Calculated properties

gaseous SCl3, name: sulfur trichloride; binary-encounter-Bethe (BEB) theory on G0W0 levels//ωB97X-D3(BJ) (remark: not checked against measurements); k$_{iz}$ (Maxwellian, T$_e$ = 2 eV): 3.1e-16 m³/s; k$_{iz}$ (Maxwellian, T$_e$ = 3 eV): 2.8e-15 m³/s; k$_{iz}$ (Maxwellian, T$_e$ = 5 eV): 1.9e-14 m³/s; k$_{iz}$ (Maxwellian, T$_e$ = 10 eV): 1e-13 m³/s
(001)-oriented anatase TiO$_2$ after surface hydroxylation (4.7 × 10¹⁴ terminal OH groups/cm²), Ti atom (in C4H13N2OTi; bonded to O and 2 N, and to O of the surface) of the adsorbed product of the step O-Ti(NMe2)3* + OH → O-Ti(NMe2)2(OH)* + NMe2 (earlier: Ti(NMe2)4 binds at O-H and loses NMe2 as HNMe2), adsorbed at an areal density of 0.78/nm²; PBEsol ΔSCF on r2SCAN+rVV10 geometries (remark: its lab check passed, but had no case like this; the real surface's full reconstruction is left out; its calibration, in a metal, may not carry over; the product may have lower forms; less sure for a transition metal in a compound); Ti 2p3/2 BE (vs. E$_{vac}$ of the adsorbate-free surface, one-point calibration to experiment): 461.17 eV